First-principles data

| Crystal | Space group | Functional | Bulk elastic modulus [GPa] |
|---|---|---|---|
| ordered InAs0.8Sb0.2 | I-4 | GFN1-xTB (tight binding) | 49 |
| Ni3CuPt2 | C2/m | EAM (force field) | 196 |